DFT results

When Mo(CH3)* → Mo* + CH3* on the Mo(110) surface is calculated with rev-vdW-DF2, the Mo-C distance in the transition state (breaking bond) is 2.57 Å, the magnitude of the transition state's imaginary frequency (rigid slab) is 53 cm-1, the net Bader charge on the adsorbate in the transition state is -0.38 e and the zero-point correction to the forward barrier is 0.00 eV.